Computed values

We ran r²SCAN on Bi in Si(001) under −2% strain exposed to Sb at Δμ_Sb = −0.32 eV and found that its E$_{surf}$ is 0.672 J m⁻², its clearing threshold in Δμ is -1.02 eV and its phase-boundary distance is 0.70 eV.